{"compound": "orthorhombic VSn2", "space_group": "Fddd", "method": "PBEsol", "B0 [GPa]": 108}
{"compound": "cubic CoNiGa2(111) surface", "space_group": "Fm-3m", "method": "r2SCAN", "workfunction [eV]": 4.64}
{"compound": "trigonal Mg2CdO3", "space_group": "P-3m1", "method": "HSE06", "calculated minimum direct energy gap [eV]": 3.85}
{"compound": "monoclinic Ni7Rh3", "space_group": "C2/m", "method": "r2SCAN", "B0 [GPa]": 225}
{"compound": "tetragonal Fe8Al", "space_group": "I4/mmm", "method": "r2SCAN", "volume per atom [Å^3/atom]": 11.9}
{"compound": "orthorhombic Ag2SiSe3", "space_group": "Cmc21", "system": "Zn replacing Si", "method": "r2SCAN+rVV10, against HSE06's band edges", "donor CTL below the CB minimum [eV]": 1.18, "acceptor CTL w.r.t. VBM [eV]": 0.42, "deepest defect level measured from the nearest band edge [eV]": 0.42}
{"compound": "cubic MgO2", "space_group": "Pa-3", "system": "Li replacing Mg", "method": "the study of a defect (r2SCAN, against HSE06's band edges, with one trapped carrier's self-interaction removed)", "E_f(defect) at EF = (EV + EC)/2 for the most favorable chemical potentials [eV]": -0.92}
{"compound": "NbGe", "space_group": "Immm", "system": "(031) surface", "method": "r2SCAN", "workfunction [eV]": 4.49}
{"compound": "trigonal C5N6", "space_group": "P3221", "method": "r2SCAN", "modulus of rigidity [GPa]": 3, "E [GPa]": 7}
{"compound": "Sc5AsS4", "space_group": "Immm", "method": "r2SCAN+rVV10", "magnetic moment per atom [μB per atom]": 0.00}
{"compound": "tetragonal FeCuGa(110) surface", "space_group": "P4/nmm", "method": "r2SCAN", "surface energy γ [J m-2]": 1.31}
{"compound": "face-centered cubic Nd", "system": "NM calculation", "lab value": "Nd (phase not stated): density = 7 g/cm³ (293 K, one allotrope, not named)", "method": "r2SCAN", "mass density [g/cm³]": 6.74, "N(EF) [per eV per atom]": 1.299}
{"compound": "hexagonal Nb3SbTe3(21-30) surface", "space_group": "P63/m", "method": "r2SCAN+rVV10", "surface energy γ [J m-2]": 1.00}
{"compound": "Cd3PCl3", "space_group": "P-3m1", "lab value": "Cd3PCl3 (trigonal, P-3): density = 4.4 g/cm³ (powder, measured density)", "method": "r2SCAN+rVV10", "mass density [g/cm³]": 4.39, "decomposition energy ΔEd (compound minus competing phases) [meV atom⁻¹]": 3, "cohesive energy [eV/atom]": 2.60}
{"compound": "Ni5GeP", "space_group": "P4/mmm", "system": "(101) surface, no spin", "method": "PBEsol", "surface energy γ [J m-2]": 1.99}
{"compound": "β-NaFeO2-type MgSiN2(100) surface", "method": "r2SCAN+rVV10", "surface energy γ [J m-2]": 2.28}
{"compound": "Tl6Si2O7", "space_group": "P-3", "method": "r2SCAN+rVV10", "modulus of rigidity [GPa]": 14, "E [GPa]": 35}
{"compound": "rhombohedral AlSiTe", "space_group": "R-3m", "method": "r2SCAN, without spin-orbit coupling, over all directions", "electron band mass [m0]": 0.70}
{"compound": "orthorhombic SrCa2Ag", "space_group": "Cmcm", "system": "compare: elements", "method": "LDA", "LDA equilibrium volume [Å^3/atom]": 32.90, "LDA-calculated formation enthalpy ΔHf at 0 K [eV/atom]": -0.187, "highest LDA on-site magnetic moment [μB]": 0.00}
{"compound": "hexagonal Nb2Be3Al", "space_group": "P63/mmc", "method": "r2SCAN", "modulus of rigidity [GPa]": 123, "E [GPa]": 294}
{"compound": "monoclinic Na3ErV2O8", "space_group": "P21/c", "system": "F replacing O", "method": "the study of a defect in HSE06 (with r2SCAN's lattice and size correction)", "remark": "4f levels left out", "HSE06 defect acceptor level above the VBM [eV]": 4.34, "deepest defect energy level above the VBM or below the CBM, whichever is closer (DFT-HSE06) [eV]": 2.17, "HSE06 dopant donor ionization energy EC − ED [eV]": 2.17}
{"compound": "monoclinic Ba16Mn7GaO32", "space_group": "C2/m", "method": "r2SCAN+U", "B0 [GPa]": 101}
{"compound": "monoclinic MnVTe3(10-1) surface", "space_group": "P21/m", "method": "r2SCAN+rVV10", "surface energy γ [J m-2]": 0.36}
{"compound": "tetragonal KMgAs", "space_group": "P4/nmm", "method": "the study of doping limits (r2SCAN+rVV10, against HSE06's band edges)", "n-type doping limit below the CBM [eV]": -0.44, "p-type dopability limit above the valence band edge [eV]": -0.54, "lesser of the p-type doping limit above EV and the n-type doping limit below EC [eV]": -0.54}
{"compound": "hexagonal Nb2SnB(0001) surface", "space_group": "P63/mmc", "method": "r2SCAN", "energy of adsorption of CO (r²SCAN meta-GGA) [eV]": -2.99}
{"compound": "trigonal ZrTa2Se6", "space_group": "P-31m", "method": "r2SCAN+D4", "magnetic moment per atom [μB per atom]": 0.00}
{"compound": "tetragonal garnet CaGeO3", "method": "G0W0 with the Bethe-Salpeter equation (from r2SCAN)", "lowest zero-momentum exciton energy EX (G0W0/BSE) [eV]": 5.27, "calculated Eb of the optical-gap exciton [eV]": 0.39}
{"compound": "TiO(SO4)", "space_group": "P212121", "method": "HSE06", "calculated minimum direct energy gap [eV]": 4.26}
{"compound": "monoclinic ZrSnO4", "space_group": "P2/c", "method": "DD-r2SCANH with spin-orbit coupling", "calculated Eg [eV]": 6.23}
{"compound": "orthorhombic Sc7Ga2Te2", "space_group": "Imm2", "method": "r2SCAN", "calculated Eg [eV]": 0.00}
{"compound": "monoclinic KNa2ErI6", "space_group": "C2", "method": "HSE06", "remark": "4f levels left out", "calculated Eg [eV]": 4.36}
{"compound": "sulvanite-type Cu3TaSe4", "space_group": "P-43m", "method": "r2SCAN", "mass density [g/cm³]": 6.27, "decomposition energy ΔEd (compound minus competing phases) [meV atom⁻¹]": -90, "cohesive energy [eV/atom]": 4.32}